First-principles data

Nb2VRh (space group P4/mmm, no. 123), +3% biaxial strain in the (001) plane; SG4; lowest optical phonon at the zone centre (negative if imaginary): 119.9 cm⁻¹
Fe3GaAl2 (space group P4/mmm, no. 123); DFT-r2SCAN (remark: doubtful: it relaxed to a cell whose proportions differ from the given one's by over 8%); lowest optical phonon at the zone centre (negative if imaginary): 100.8 cm⁻¹
hexagonal yttrium sesquioxide (space group P-3m1, no. 164), +1.6% biaxial strain in the (0001) plane; DFT-r2SCAN; lowest optical phonon at the zone centre (negative if imaginary): 140.6 cm⁻¹; mean electronic relative permittivity: 4.125; long-wavelength refractive index (mean over directions): 2.031; birefringence (extraordinary less ordinary index): -0.035 [lab value: unstrained Y2O3 (Ia-3): electronic permittivity 3.7 (square of refractive index), refractive index 1.86 (at 4000 nm)]
BaGeP (space group P-6m2, no. 187); PET-MAD-S 1.6 (machine-learned potential); lowest optical phonon at the zone centre (negative if imaginary): -111.3 cm⁻¹